Computed values

With LC-ωPBE-D3(BJ)/SMD//B3LYP-D4 with no outer waters, we obtain for the aqueous conversion of [Ru(N2H4)(H2O)5]³⁺ (octahedral, doublet, ligand bound by 1 amine N) to [Ru(N2H5)(OH)(H2O)4]³⁺ (octahedral, doublet, ligand bound by 1 amine N, protonated at amine N) (balanced by liquid water; ligand, in any protonation state: hydrazine) (remark: not checked against measurements) a standard Gibbs energy change at 25 °C of -8.8 kJ/mol.